Q: What does r²SCAN-D4/SMD//B3LYP-D4 with 12 explicit outer waters give for the displacement of 3 H2O from [Zn(NH3)3(H2O)3]²⁺(aq) by NH3(aq) to form [Zn(NH3)4]²⁺(aq) (remark: the same calculation in ωB97M-V/SMD missed its lab check; the method's mean absolute error on like measurements is 1.9 log units)?
A: The binding constant expressed as log10 K at 25 °C is 1.4.